Computed values

Within r2SCAN+rVV10, a Cl atom (bonded to 2 Zn of the surface) of reacted HCl (split into Cl (on Zn) and H (on O)) on bare wurtzite ZnO(10-10) surface (coverage 0.75 per nm²) (remark: other products may be lower) is found to have a shortest bond length Cl-Zn (to the surface) of 2.29 Å, a longest bond length Cl-Zn (to the surface) of 2.46 Å and a height above the adsorbate-free surface's top heavy atom of 1.8 Å.